First-principles data

At the HSE06 on r2SCAN geometries level, a Zn atom (neighbours O at 1.96, 1.99, 2.03 and 2.05 Å; nearest metal In at 3.16 Å; 2.34 Å from the defect) at an O vacancy (charge +2; the missing O was bonded to 2 In and 2 Zn; nearest metals Zn at 2.3 Å, In at 2.5 Å, Zn at 3.1 Å, Ga at 3.3 Å and In at 3.3 Å) in low-density a-InGaZnO4 (ρ = 5.24 g/cm³) (remark: such values missed their lab check; a learned potential made the glass) shows a ⁶⁷Zn NMR quadrupolar coupling parameter C_Q of 50.3 MHz and a quadrupolar asymmetry of 0.04.